First-principles data

We ran PET-MAD-S 1.6 (machine-learned potential) on K2HfWO6 (Fm-3m) (remark: without LO-TO splitting) and found that its highest Γ-point phonon frequency is 874 cm^-1.

When Cd4HgZnTe6 (P3m1) is calculated with DFT-PBEsol (remark: without LO-TO splitting), the highest Γ-point phonon frequency is 181 cm^-1.

When Ru3Ga (Fm-3m) (lattice parameters set to Fe3Ga values) is calculated with DFT-PBEsol (remark: without LO-TO splitting), the highest Γ-point phonon frequency is 326 cm^-1.

When Sn2Pb3Se6 (C2) is calculated with DFT-PBEsol (remark: without LO-TO splitting), the highest Γ-point phonon frequency is 159 cm^-1.

When PdPt2Bi2 (R-3m) is calculated with DFT-PBEsol (remark: without LO-TO splitting), the highest Γ-point phonon frequency is 167 cm^-1.

We ran DFT-HSE06 on MoPt2-type VPt2 ((001) in-plane biaxial strain of +1%) (remark: without LO-TO splitting) and found that its highest Γ-point phonon frequency is 228 cm^-1.

We ran PET-OMat-S (machine-learned potential) on CaCuSiGe2 (I4mm) (remark: without LO-TO splitting) and found that its highest Γ-point phonon frequency is 340 cm^-1.

We ran PET-OMAD-S (machine-learned potential) on Zr2GaN (P63/mmc) (remark: without LO-TO splitting) and found that its highest Γ-point phonon frequency is 539 cm^-1.